According to BEEF-vdW on rev-vdW-DF2 geometries, an ordered monolayer of the phosphonic acid C4H11O3P (R-PO(OH)2 → RPO3H* + ½ H2, R = butyl) on theta-TaN(0001) terminated by Ta (3.36 molecules per nm², 1 per cell) (remark: this kind of calculation missed its lab check; such changes were mostly too negative; a packing that reacted further is lower, so the layer may not last) has a change in work function on coating of -2.85 eV.